We ran r2SCAN meta-GGA on K₂AgNpO₆ (space group I4/mmm, no. 139) (remark: Its Ag is formally divalent, but has no moment here. Opposed spins weren't tried, and may lie lower and have a far wider gap, so this state and its values may be false) and found that its formation energy from the elements is -1.88 eV/atom.
When Fr₂NaCoF₆ (space group C2/m, no. 12) is calculated with HSE06 hybrid DFT, the maximum magnitude of the atomic-sphere moment μ(Co) is 3.23 Bohr magnetons and the maximum magnitude of the atomic-sphere moment μ(F) is 0.11 Bohr magnetons.
When Cs₂Ti(BO₃)₂ (space group R-3m, no. 166) is calculated with r2SCAN meta-GGA, the minimum B–O interatomic distance is 1.38 Å, the minimum Ti–O interatomic distance is 1.97 Å and the minimum Cs–O interatomic distance is 2.94 Å.
When Ba₄Ta₂WO₁₂ (space group R3m, no. 160) is calculated with r2SCAN meta-GGA, the per-atom electron population of the occupied Ba(5p) states is 5.9, the occupied Ba 5p band centre relative to the VBM is -10.25 eV, the per-atom electron population of the occupied Ta(5d) states is 2.5, the occupied Ta 5d band centre relative to the VBM is -3.11 eV, the per-atom electron population of the occupied W(5d) states is 3.1 and the occupied W 5d band centre relative to the VBM is -4.12 eV.
We ran r2SCAN meta-GGA on La₂Pd₆P (space group R-3m, no. 166) and found that its mean Bader charge on lanthanum atoms is 1.59 e, its mean Bader charge on palladium atoms is -0.47 e and its mean Bader charge on phosphorus atoms is -0.34 e.
When La₄GeBiN (space group Cmcm, no. 63) is calculated with r²SCAN+rVV10, the magnetic moment is 0.19 μB per atom.
We ran r2SCAN meta-GGA on Hf₃C₂S (space group P6₃/mmc, no. 194) and found that its ρλ along the worst axis is 43.4 ×10⁻¹⁶ Ω m².
When Ti₆CBi (space group R-3m, no. 166) is calculated with r2SCAN meta-GGA, the plasma frequency is 2.49 eV, the rms Fermi velocity ⟨v_F²⟩^(1/2) is 2.96 ×10⁵ m/s, the figure of merit ρ0λ is 24.7 ×10⁻¹⁶ Ω m², the plasma frequency along the direction where it is lowest is 2.17 eV, the maximum plasma frequency is 3.03 eV and the ρ × λ (best axis) is 17.1 ×10⁻¹⁶ Ω m².